| Crystal | Symmetry | Case | Theory | Remark | Result |
|---|---|---|---|---|---|
| Mg<sub>2</sub>Sn<sub>2</sub>Se<sub>3</sub>Te | Cm, monoclinic | cell parameters taken from Mg<sub>2</sub>Pb<sub>2</sub>Se<sub>3</sub>Te | DFT-r2SCAN | doubtful | average ε<sub>∞</sub> 13.09; long-wavelength refractive index n<sub>∞</sub> averaged over polarisation directions 3.618 |
| ScAlBi<sub>2</sub>O<sub>6</sub> | Cm, monoclinic | - | DFT-r2SCAN | - | average ε<sub>∞</sub> 5.117; long-wavelength refractive index n<sub>∞</sub> averaged over polarisation directions 2.262 |
| Sr<sub>3</sub>CaN<sub>2</sub>F<sub>2</sub> | R-3m, rhombohedral | - | r2SCAN+D3(BJ)-ATM | - | average ε<sub>∞</sub> 4.207; long-wavelength refractive index n<sub>∞</sub> averaged over polarisation directions 2.051 |
| Ba<sub>3</sub>As<sub>6</sub>N<sub>8</sub>O<sub>6</sub> | P-3, trigonal | - | DFT-PBEsol | - | average ε<sub>∞</sub> 4.381; long-wavelength refractive index n<sub>∞</sub> averaged over polarisation directions 2.093; linear birefringence (e-ray index minus o-ray index) -0.111 |